When the band of the rock of CH3 bonded to Si (the highest in wavenumber of 3 such; 3 modes per cell) at the reacting site after the step O-H* + SiMe3(NMe2) → O-SiMe3* + HNMe2 on α-cristobalite SiO<sub>2</sub>(101) with OSi(CH3)3 and OH surface densities of 2.4 and 2.4 nm⁻², respectively (1.6 nm² cell) is calculated with PBEsol (remark: not checked against measurements; one of several forms of this termination; the product may have lower forms), the out-of-plane IR intensity per cell is 32 km/mol.